orthorhombic CrMn<sub>2</sub>Co<sub>3</sub>B<sub>3</sub> in Pmma, (001) facet / r2SCAN meta-GGA / surface energy γ: 2.8 J m⁻²
hexagonal MnFeB in P6<sub>3</sub>mc, (21-30) facet, nonmagnetic calculation / DFT (PBEsol) / surface energy γ: 3.6 J m⁻²
GaV4O10 in C2/m, (001) surface / r2SCAN meta-GGA (remark: perhaps lowered by a distortion) / surface energy γ: 0.2 J m⁻²
CaAc2AgAs3 in R3m, (0001) surface / r2SCAN+rVV10 (remark: may be polar) / surface energy γ: 0.9 J m⁻²
tetragonal yttrium oxyselenide in I4/mmm, (105) facet / r2SCAN+rVV10 / surface energy γ: 1.1 J m⁻²
trigonal V<sub>2</sub>Cr<sub>2</sub>GaAl in P3m1, (10-13) facet / r2SCAN meta-GGA / surface energy γ: 2.2 J m⁻²
rhombohedral Fe<sub>8</sub>Al in R-3, (5-4-13) facet / r2SCAN meta-GGA / surface energy γ: 2.6 J m⁻²
hexagonal SrAuAs in P6<sub>3</sub>/mmc, (11-23) facet / r2SCAN meta-GGA / surface energy γ: 0.8 J m⁻²
rock-salt germanium(II) selenide, (311) facet / DFT (PBEsol) (remark: perhaps lowered by a distortion) / surface energy γ: 0.4 J m⁻²
rock-salt manganous oxide in Fm-3m, (100) facet / r2SCAN+U / surface energy γ: 0.8 J m⁻²
monoclinic ScSbO<sub>4</sub> in P2/c, (10-1) facet / r2SCAN meta-GGA / surface energy γ: 1.4 J m⁻²
tetragonal LiCuP<sub>2</sub>N<sub>4</sub> in I-4, (101) facet / r2SCAN meta-GGA (remark: may be polar) / surface energy γ: 2.0 J m⁻²
stannite CZSiS, (102) facet / r2SCAN meta-GGA / surface energy γ: 0.6 J m⁻²
CuAl2PN4 in Pc, (210) surface / r2SCAN meta-GGA (remark: may be polar) / surface energy γ: 2.1 J m⁻²
rhombohedral Y<sub>2</sub>ScO<sub>3</sub>N in R3m, (10-14) facet / r2SCAN meta-GGA (remark: may be polar) / surface energy γ: 1.3 J m⁻²
tetragonal MnRhAl in P4/mmm, (112) facet / r2SCAN meta-GGA / surface energy γ: 1.9 J m⁻²
tetragonal TiCrMnC in P4/nmm, (001) facet / DFT (PBEsol) / surface energy γ: 2.4 J m⁻²
rhombohedral MoFe<sub>3</sub>Al<sub>6</sub>Si<sub>2</sub> in R-3m, (01-12) facet / r2SCAN meta-GGA / surface energy γ: 1.6 J m⁻²
tetragonal Fe<sub>3</sub>CoAl<sub>4</sub> in P4/mmm, (103) facet / r2SCAN meta-GGA / surface energy γ: 2.2 J m⁻²
Ba(IO3)2 in P-3, (01-12) surface / r2SCAN meta-GGA (remark: perhaps lowered by a distortion) / surface energy γ: 0.3 J m⁻²
tetragonal Ni<sub>4</sub>Pd in I4/m, (100) facet / r2SCAN+rVV10 / surface energy γ: 2.6 J m⁻²
cubic Tl<sub>3</sub>CuTeSe in I2<sub>1</sub>3, (321) facet / r2SCAN+rVV10 (remark: perhaps lowered by a distortion) / surface energy γ: 0.2 J m⁻²
tetragonal AuAs<sub>3</sub> in I-42d, (211) facet / r2SCAN+rVV10 / surface energy γ: 0.4 J m⁻²
rhombohedral AlCrO<sub>3</sub> in R-3, (0001) facet / r2SCAN+U / surface energy γ: 1.8 J m⁻²